Calculated properties

| crystal | space group | theory | formation energy from the elements [eV/atom] |
|---|---|---|---|
| NbMo₂ intermetallic | P3̄m1 | PBEsol | -0.09 |